Computed values

| Compound | Space group | Theory | Shear sound speed (polycrystalline) [km/s] | ΘD (elastic) [K] |
|---|---|---|---|---|
| ordered TaAs1.25P0.75 | P1, no. 1 | MACE-MPA-0 (machine-learned potential) | 2.908 | 372.5 |
| Fe2CoPt6Ni3 | C2/m, no. 12 | SevenNet-0 (machine-learned potential) | 2.068 | 290.6 |
| InAl2P2Sb | Imm2 | PBEsol | 2.932 | 335.1 |
| CsRbNaAlH6 | F-43m, no. 216 | SevenNet-0 (machine-learned potential) | 1.916 | 254.8 |